* BiP3Se2Te4 (Imm2), at 4 GPa: DFT-PBEsol volume per atom 23.0 Å³/atom
* Mg$_4$SiGe (R$\bar{3}$m, no. 166), +0.8% biaxial strain in the (0001) plane: DFT-PBE volume per atom 22.0 Å³/atom
* WSSe (P$\bar{3}$m1, no. 164): PET-OMat-S+D3(BJ) (machine-learned potential) volume per atom 18.8 Å³/atom
* PbSi$_2$CGe$_2$ (Imm2, no. 44): SevenNet-l3i5 (machine-learned potential) volume per atom 20.5 Å³/atom
* RbLi2Sb (Fm-3m): PBE+D4 volume per atom 24.9 Å³/atom
* Hf$_2$ZrNbO$_8$ (Pmm2, no. 25), +2.4% biaxial strain in the (010) plane: SCAN volume per atom 11.2 Å³/atom
* YZnGaO$_4$ (R3m, no. 160), -1.6% biaxial strain in the (10-10) plane: SevenNet-0 (machine-learned potential) volume per atom 12.6 Å³/atom
* GaAlP$_2$ (P3m1, no. 156), at 2 GPa: MS2 volume per atom 20.2 Å³/atom